Simulation summary

* Ti5Si3 [P6_3/mcm], Ti_Si-V_Si pair: PBEsol (remark: the same calculation in r2SCAN missed its lab check on diffusion in compounds) migration energy along the c axis 2.26 eV, c-axis diffusion activation energy Q, E_f + E_m, stoichiometric composition at 300 °C 5.55 eV, activation energy for c-axis migration, measured from the lowest-lying metastable configuration on the path 2.20 eV
* anatase TiO2 [I41/amd], Si migration by the vacancy mechanism, path: the lowest for long-range travel along one line, on Ti's site, paired with a vacancy of Ti, charge -4: HSE06 (remark: not checked against measurements) migration energy ΔE_m 2.32 eV
* TiAl3 [I4/mmm], Pt diffusing by the vacancy mechanism, occupying the Al lattice site, associated with a missing Al atom: r2SCAN (remark: not checked against measurements; an upper bound; activation energies built on it missed their lab check) barrier to migration parallel to the (001) plane 1.62 eV, upper bound on the barrier to 3D long-range migration, E_m 2.04 eV, highest transition-state energy among the impurity hops, referenced to the ground-state impurity–vacancy complex 1.60 eV
* fluorite-type CoSi2 [Fm-3m], diffusion of the As_Si-v_Si complex, path: the lowest for long-range travel: RPBE (remark: not checked against measurements) migration energy ΔE_m 1.65 eV
* cubic diamond (C), Br interstitial migration, path: the lowest for long-range travel, charge -1: HSE06 (remark: depends on the cell's size) migration energy ΔE_m 5.73 eV
* zincblende ZnS [F-43m], diffusion of the Cl_S-v_S complex, path: the lowest for long-range travel, charge +1: HSE06 (remark: not checked against measurements) migration energy ΔE_m 2.50 eV
* OsAl [Pm-3m], osmium–aluminum divacancy: r2SCAN (remark: this method missed its lab check on diffusion in compounds; its lowest form is 2 × Os vacancy plus Os on Al's site; a lower path may exist; uses lower magnetic states in which it wasn't relaxed) migration energy ΔE_m 2.91 eV, activation enthalpy of diffusion, ΔH_f + ΔH_m, at stoichiometry and 300 °C 6.12 eV, diffusion barrier with the lowest metastable state along the pathway as the energy zero 2.49 eV, energy of the migration saddle point above the unreconstructed defect configuration 1.44 eV
* NbC [Fm-3m], Al interstitial migration: optB86b-vdW on r2SCAN geometries (remark: not checked against measurements) activation energy for migration in three dimensions 2.43 eV, E_sol of Al at the highest saddle point (μ_Al = E_bulk) 9.24 eV
* CuAl2 [I4/mcm], Ti diffusing by the vacancy mechanism, occupying the Al lattice site, associated with a missing Al atom: optB86b-vdW on r2SCAN geometries (remark: not checked against measurements; activation energies built on it missed their lab check) barrier to migration parallel to the (110) plane 1.31 eV, upper bound on the barrier to 3D long-range migration, E_m 2.50 eV, highest transition-state energy among the impurity hops, referenced to the ground-state impurity–vacancy complex 1.28 eV
* Ta2N [P-31m], Ni diffusing by the vacancy mechanism, occupying the Ta lattice site, associated with a missing Ta atom: r2SCAN (remark: not checked against measurements; activation energies built on it missed their lab check) barrier to migration parallel to the (001) plane 3.27 eV, upper bound on the barrier to 3D long-range migration, E_m 3.35 eV
* sapphire (Al2O3), diffusion of the C_O-v_O complex, path: the lowest for long-range travel, charge 0: PBEsol (remark: not checked against measurements) migration energy ΔE_m 2.81 eV
* adatom of silicon on the Si-terminated (021) facet of TiSi2 (C49), bulk-truncated surface: RPBE (remark: the same calculation in r2SCAN missed its lab check on pure metals' adatoms; a lower path may exist; another, rearranged cut of this plane is lower; this ideal face wouldn't be stable in equilibrium) activation energy for migration across [100] 1.00 eV
* c-Si, Li interstitial migration, path: the lowest for long-range travel, charge +1: PBEsol migration energy ΔE_m 0.63 eV
* beta-Si3N4 [P63/m], Au migration by the interstitial mechanism, path: the lowest for long-range travel along one line, charge +1: HSE06 (remark: not checked against measurements) migration energy ΔE_m 0.22 eV, migration volume ΔV_m = ∂E_m/∂P 0.1 Å³, strain derivative of the migration barrier for biaxial strain in the (001) plane (tensile positive) -17 meV/%, strain derivative of the migration barrier for uniaxial stress along [100] (tensile strain positive) -5 meV/%
* MoN [Pnma], Ti diffusing by the vacancy mechanism, Mo-site substitution plus Mo vacancy, b < c < a cell convention: r2SCAN (remark: not checked against measurements; the perfect host can distort, which makes this less sure; activation energies built on it missed their lab check) barrier to migration parallel to the (100) plane 2.74 eV, upper bound on the barrier to 3D long-range migration, E_m 3.08 eV, highest transition-state energy among the impurity hops, referenced to the ground-state impurity–vacancy complex 2.65 eV
* the Cu vacancy on fcc Cu(100), in a larger cell of 175 sites, ideal cut: r2SCAN (remark: this method missed its lab check on pure metals' adatoms) migration activation energy 0.48 eV
* Al3Sc [Pm-3m], Nb diffusing by the vacancy mechanism, occupying the Al lattice site, associated with a missing Al atom: PBEsol on r2SCAN geometries (remark: not checked against measurements; sensitive to the numerical settings; activation energies built on it missed their lab check) activation energy for migration in three dimensions 1.26 eV, highest transition-state energy among the impurity hops, referenced to the ground-state impurity–vacancy complex 1.26 eV
* diffusion of the Ti self-interstitial along the coincidence interface of C54 TiSi2(001) with Ru(0001), matched at 1:3 surface cells, rotated by 29.9°, Ru strained by 2% and 1.4%, with a the shortest axis and c the longest: RPBE (remark: the same calculation in r2SCAN missed its lab check; an idealized interface; metastable, as the host can rebuild around the defect; the defect's lowest form includes an antisite, and might come apart; a path might leave an antisite behind) activation energy for migration along [110] 1.76 eV, in-plane hopping barrier perpendicular to [110] 1.76 eV, lowest activation energy for migration along the boundary minus that in the bulk 0.81 eV, migration barrier in the easiest direction minus the bulk's, plus the segregation energy 0.27 eV
* V2N [P-31m], Al diffusing by the vacancy mechanism, occupying the V lattice site, associated with a missing V atom: r2SCAN (remark: not checked against measurements; activation energies built on it missed their lab check) barrier to migration parallel to the (001) plane 2.62 eV, upper bound on the barrier to 3D long-range migration, E_m 2.74 eV, highest transition-state energy among the impurity hops, referenced to the ground-state impurity–vacancy complex 1.33 eV
* Au vacancy on Al-terminated P21/m AuAl(001), ideally cut slab, termination of lowest surface energy, bulk cell with β = 92°: r2SCAN (remark: this method missed its lab check on pure metals' adatoms; its lowest form is Au vacancy plus Al on Au's site plus Au on Al's site; a lower path may exist; may depend on the cell's size; may not be converged with the cell's size; this ideal face wouldn't be stable in equilibrium) activation energy for migration across [010] 1.15 eV, height of the saddle point above the unreconstructed defect for motion across [010] 0.46 eV
* adatom of lithium on the L12 Al3Li(110) surface terminated by both aluminum and lithium, lowest-energy displacement pattern found for the top atoms in the termination's own unit cell: RPBE (remark: the same calculation in r2SCAN missed its lab check on pure metals' adatoms; this form of the face wouldn't be stable in equilibrium) E_m (∥ [001]) 0.51 eV, activation energy for migration across [001] 0.51 eV
* Zr [P6_3/mmc], Cu diffusing by the vacancy mechanism, occupying the Zr lattice site, associated with a missing Zr atom: PBEsol on r2SCAN geometries (remark: not checked against measurements) barrier to migration parallel to the (001) plane 0.86 eV, upper bound on the barrier to 3D long-range migration, E_m 0.92 eV, highest transition-state energy among the impurity hops, referenced to the ground-state impurity–vacancy complex 0.86 eV, binding energy of the solute–vacancy pair (positive values mean binding) 0.06 eV
* W5Si3 [I4/mcm], Si vacancy: r2SCAN (remark: this method missed its lab check on diffusion in compounds; a lower path may exist) migration barrier in the basal plane 5.83 eV, activation enthalpy of diffusion perpendicular to c, ΔH_f + ΔH_m, at stoichiometry and 300 °C 6.57 eV
* diffusion of the Co vacancy along the coincidence interface of Si-terminated CoSi2(111) with N-terminated wurtzite AlN(000-1), near-coincidence 9:13 cell, rotated through 13.9°, AlN layer under 0.7% and 0.7% in-plane strain: r2SCAN (remark: this method missed its lab check; an idealized interface) activation energy for migration along [-101] 2.41 eV, activation energy for migration along [1-21] 2.77 eV, lowest activation energy for migration along the boundary minus that in the bulk -0.22 eV, migration barrier in the easiest direction minus the bulk's, plus the segregation energy -1.48 eV
* Al vacancy on Al-terminated D023 Al3Zr(110), lowest-energy termination, no surface reconstruction: RPBE (remark: the same calculation in r2SCAN missed its lab check on pure metals' adatoms) E_m (∥ [-110]) 1.16 eV, sum of formation and migration energies for diffusion along [-110], stoichiometric composition at 300 °C 1.77 eV, activation energy for migration across [-110] 1.23 eV, Q_⊥ (E_f + E_m) for diffusion perpendicular to [-110], stoichiometric crystal at 300 °C 1.84 eV
* Mo5Si3 [I4/mcm], Mo vacancy: r2SCAN (remark: this method missed its lab check on diffusion in compounds; a lower path may exist) migration barrier in the basal plane 4.56 eV, activation enthalpy of diffusion perpendicular to c, ΔH_f + ΔH_m, at stoichiometry and 300 °C 5.68 eV
* Si vacancy on Ni/Si-terminated fluorite NiSi2(110), bulk-truncated surface: r2SCAN (remark: this method missed its lab check on pure metals' adatoms; this ideal face wouldn't be stable in equilibrium) E_m (∥ [-110]) 1.13 eV, activation energy for migration across [-110] 1.30 eV
* hexagonal La2O3 [P-3m1], Mg migration by the vacancy mechanism, path: the lowest for long-range travel within one plane, on La's site, paired with a vacancy of La, charge -4: r2SCAN (remark: the pair may not be bound; not checked against measurements) migration energy ΔE_m 1.45 eV
* CuAu-I ordered InGaAs2 [P-4m2], Ni migration by the interstitial mechanism, an ordered alloy, path: the lowest for long-range travel, charge 0: PBEsol (remark: not checked against measurements) migration energy ΔE_m 0.44 eV
* diffusion of the Mo self-interstitial along the (112)[1-10] symmetric tilt grain boundary in C11b MoSi2: RPBE (remark: not checked against measurements) activation energy for migration along [1-10] 2.20 eV
* diffusion of the Co vacancy along the coincidence interface of Si-terminated CoSi2(111) with Ru(0001), domain matching at 7:13 surface unit cells, 5.2° twist, Ru carrying strains of 2% and 2%: r2SCAN (remark: this method missed its lab check; an idealized interface) activation energy for migration along [-101] 2.20 eV, activation energy for migration along [1-21] 2.20 eV, lowest activation energy for migration along the boundary minus that in the bulk -0.43 eV, migration barrier in the easiest direction minus the bulk's, plus the segregation energy -0.88 eV
* wurtzite AlN, Zr interstitial migration, path: the lowest for long-range travel within one plane, charge +2: HSE06 (remark: not checked against measurements) migration energy ΔE_m 2.11 eV, migration volume ΔV_m = ∂E_m/∂P -2.7 Å³, strain derivative of the migration barrier for biaxial strain in the (001) plane (tensile positive) 44 meV/%, minimum strain derivative of the migration barrier over orientations, uniaxial stress along [100] (tensile strain positive) -11 meV/%, max. dE_m/dε over orientations (uniaxial stress ∥ [100], tensile ε > 0) 50 meV/%